DFT results

We ran r²SCAN on NbAlBa$_{2}$O$_{6}$ [P6$_{3}$mc, hexagonal] and found that its bulk modulus is 131 GPa.

We ran r²SCAN on Ni$_{15}$Sc$_{6}$Si$_{7}$ [R3m, rhombohedral] and found that its bulk modulus is 163 GPa.

We ran r²SCAN on Hf$_{4}$ZnC$_{3}$Bi [P2$_{1}$/m, monoclinic] and found that its bulk modulus is 144 GPa.

We ran r²SCAN on B$_{11}$C$_{3}$N$_{10}$ [P$\bar{6}$m2, hexagonal] and found that its bulk modulus is 127 GPa.